DFT results

Calculations on AuAl (space group No. 187) with rev-vdW-DF2 yield an electronic density of states near the Fermi level (within about 0.4 eV) of 0.296 states/eV per atom.

Calculations on substitutional Hf on the Sc site (HfSc) in MgSc₂Ir (space group No. 225) (site fraction 1/16) with SG4 yield an electronic density of states near the Fermi level (within about 0.4 eV) of 0.649 states/eV per atom.

Calculations on a neutral V vacancy in V2Rh9Al (space group P4/mmm) (48-atom cell) with HSE yield an electronic density of states near the Fermi level (within about 0.4 eV) of 0.571 states/eV per atom.

Calculations on Ti₈MoSi₃C₃ (space group No. 1) (two dopants in close proximity) with optPBE-vdW yield an electronic density of states near the Fermi level (within about 0.4 eV) of 0.569 states/eV per atom.

Calculations on substitutional Nb on the Ti site (NbTi) in TiIrRhIn (space group No. 119) (site fraction 1/8) with HSE yield an electronic density of states near the Fermi level (within about 0.4 eV) of 0.258 states/eV per atom.

With HSE, we obtain for substitutional C on the Se site (CSe) (6-fold site) in Ti₃Se₄ (space group No. 176) (site fraction 1/16) (remark: doubtful: the average over energy may be far from the value at the Fermi level itself, and can even change the other way) an electronic density of states near the Fermi level (within about 0.4 eV) of 0.388 states/eV per atom.

Calculations on a neutral vacant Zn site (VZn) (site 1 of 2) in BaSr₃Zn₂ (space group No. 12) (36-site supercell) with r²SCAN yield an electronic density of states near the Fermi level (within about 0.4 eV) of 1.142 states/eV per atom.

Calculations on substitutional Si on the Sb site (SiSb) in Ba₂NiSbO₆ (space group No. 225) (site fraction 1/4) with r2SCAN+SOC yield an electronic density of states near the Fermi level (within about 0.4 eV) of 0.289 states/eV per atom.